CH$_{5}$B$_{9}$Br$_{5}$Cs(001) in P4/nmm, No. 129, H termination above C, 4 H, 4 B and 4 B, from the bulk band edges
functional: HSE06 hybrid DFT
EA: 2.14 eV

BiSbSe$_{3}$(103) in Pnma, No. 62, Se (out of BiSbSe) termination above Sb, Se, Bi, Se and Se, from the bulk band edges
functional: HSE06 hybrid DFT
EA: 4.18 eV

Dy2CdS4 in Fd-3m, (110) surface, ending in half a plane of Dy over S, from the bulk band edges
functional: r2SCAN+rVV10
remark: 4f levels left out
EA: 4.11 eV

Cu3PSe4 in Pmn21, (100) surface, ending in CuPSe2 over Cu2Se2, from the bulk band edges
functional: r2SCAN meta-GGA
EA: 5.14 eV

RuNiSrO$_{6}$(021) in C2, No. 5, O termination above 2 O, from the bulk band edges
functional: r2SCAN+U
EA: 6.34 eV

MgB$_{9}$N(01$\bar{1}$2) in R$\bar{3}$m, No. 166, 4 B termination above 2 B, from the bulk band edges
functional: r2SCAN meta-GGA
EA: 4.48 eV

alpha-magnesium pyrovanadate(010), O (out of MgO$_{5}$) termination above V, O, MgO$_{4}$ (out of MgO$_{5}$) and Mg, from the bulk band edges
functional: r2SCAN meta-GGA
EA: 5.03 eV

Ba$_{2}$Si$_{5}$N$_{8}$(100) in Pmn2$_{1}$, No. 31, a half layer of Si$_{2}$N$_{4}$ termination above Ba$_{2}$Si$_{3}$N$_{4}$, from the bulk band edges
functional: HSE06 hybrid DFT
EA: 1.61 eV

ordered Mg$_{0.75}$Hg$_{0.25}$Te(110) in P$\bar{4}$3m, No. 215, MgHgTe$_{2}$ termination above Mg$_{2}$Te$_{2}$, from the bulk band edges
functional: r2SCAN+rVV10
EA: 4.42 eV

MoSmO$_{4}$F(001) in P2$_{1}$/c, No. 14, O termination above F (out of OF), O (out of OF) and Mo, from the bulk band edges
functional: HSE06 hybrid DFT
remark: 4f levels left out
EA: 4.38 eV

ordered CdTe$_{0.75}$S$_{0.25}$(110) in Pmn2$_{1}$, No. 31, Te termination above Cd and Te, from the bulk band edges
functional: HSE06 hybrid DFT
EA: 4.26 eV

Ca$_{3}$PI$_{3}$(100) in I4$_{1}$32, No. 214, Ca termination above CaPI$_{3}$, from the bulk band edges
functional: r2SCAN+rVV10
EA: 2.68 eV

BeCd$_{4}$S$_{5}$(100) in I$\bar{4}$, No. 82, S termination above Cd and Cd, from the bulk band edges
functional: r2SCAN meta-GGA
EA: 5.32 eV

RhSr$_{4}$O$_{6}$(11$\bar{2}$0) in R$\bar{3}$c, No. 167, 2 Sr termination above 2 O, from the bulk band edges
functional: r2SCAN meta-GGA
EA: 2.75 eV

Sr3Al3NbSi2O14 in P321, (10-10) surface, ending in O over Sr, from the bulk band edges
functional: r2SCAN meta-GGA
EA: 2.56 eV

CoBaN$_{3}$(010) in C2/m, No. 12, CoBaN3 termination above CoBaN3, from the bulk band edges
functional: r2SCAN meta-GGA
EA: 2.25 eV

MoCu$_{2}$O$_{4}$(001) in Fddd, No. 70, Cu termination above 2 O, from the bulk band edges
functional: HSE06 hybrid DFT
EA: 3.50 eV

Ga$_{2}$HgSe$_{2}$(0001) in R$\bar{3}$m, No. 166, Hg termination above Se, from the bulk band edges
functional: HSE06 hybrid DFT
EA: 3.90 eV

SiO2 in C2221, (110) surface, ending in O over Si, from the bulk band edges
functional: r2SCAN meta-GGA
EA: 3.07 eV
experiment: SiO2 (amorphous): electron affinity 0.9 eV (300 K, approximate)

alpha-manganese(IV) fluoride(211), F termination above F and 3 F, from the bulk band edges
functional: HSE06 hybrid DFT
EA: 7.34 eV

chalcopyrite AgGaSe2 in I-42d, (102) surface, ending in Se over Ag2Ga2Se2, from the bulk band edges
functional: HSE06 hybrid DFT
EA: 4.63 eV

CuRbO(101) in I4/mmm, No. 139, a half layer of Rb termination above O, from the bulk band edges
functional: HSE06 hybrid DFT
EA: 0.03 eV

V$_{2}$Ti$_{3}$O$_{9}$(100) in C2/c, No. 15, O termination above Ti, from the bulk band edges
functional: r2SCAN+U
EA: 4.70 eV

ordered Hf$_{0.5}$Zr$_{0.5}$O$_{2}$(102) in P2$_{1}$, No. 4, ZrO termination above HfO, from the bulk band edges
functional: HSE06 hybrid DFT
EA: 1.91 eV